DFT results

Crystal & Space group & Case & Theory & Remark & Result \\
\hline
ordered PbS₀.₅Se₀.₅ & - & nanosheet & PBE & - & nearest-neighbor distance averaged over all atoms 2.755 Å; z_max − z_min of the atomic positions 2.805 Å; lattice parameter a 4.321 Å; avg. NN distance at the Pb site (3 neighbors) 2.895 Å \\
löllingite-type RuAs₂ & - & - & PBEsol & - & calculated smallest valence-to-conduction band gap at the same k-point 0.763 eV \\
Al4PAs3 & Amm2 & - & PBE0 & - & calculated Eg 2.71 eV \\
ordered GaP₀.₅Sb₀.₅ & R-3m & - & rev-vdW-DF2 & - & average DOS within approximately ±0.2 eV of the Fermi level 0.448 states/eV per atom; Fermi-surface average of vF 9.069 10⁵ m/s \\
Ag1 O3 Sc1 & Pm-3m & - & PBEsol & - & calculated Eg 0.00 eV \\
tetragonal rutile SnO₂ & - & +0.8% biaxial strain in the (001) plane & rigid-ion Morse (force field) & - & E_strain 1.951 meV per atom; average in-plane stress (σxx + σyy)/2 (tensile > 0) 3.202 GPa \\
Bi1 La1 S3 & P3m1 & - & PET-OMat-S (machine-learned potential) & without LO-TO splitting & ω_max(Γ) 246 cm^-1 \\
HfAl & P4/mmm & - & PBE & - & average DOS within approximately ±0.2 eV of the Fermi level 0.738 states/eV per atom; Fermi-surface average of vF 5.140 10⁵ m/s; shear modulus (VRH average) 62.38 GPa; Hill Young's modulus EH 157.7 GPa; single-crystal elastic constant C11 185.7 GPa; single-crystal elastic constant C12 74.35 GPa \\
Ge1 Si10 Sn1 & Cm & - & PBE & - & directionally averaged hole effective mass (harmonic mean) 0.200 m_0 \\
B2 Cu1 Li1 Si2 & P-3m1 & at 3 GPa & PBE & - & volume per atom 12.0 Å³/atom \\
perovskite KNiF3 & Pm-3m & +0.8% biaxial strain in the (001) plane & CHGNet 0.3.0+D3(BJ) (machine-learned potential) & - & frequency of the lowest Γ-point optical mode (negative values denote imaginary frequencies) 107.0 cm^-1 \\
ordered In₀.₅Ga₀.₅S & R3m & +1% biaxial strain in the (0001) plane & MACE-MPA-0+D3(BJ) (machine-learned potential) & - & E_strain 1.580 meV per atom; average in-plane stress (σxx + σyy)/2 (tensile > 0) 1.011 GPa \\